Calculations on Ti dissolved interstitially in a-SiCN:H with 21% H (q = +4, average of the lowest-energy sites of the cells) with r2SCAN (remark: this method missed its lab check; the glass is a bond-switching model; the guest binds to a flaw of the glass in some cells) yield a minimum interatomic distance to Ti of 1.75 Å.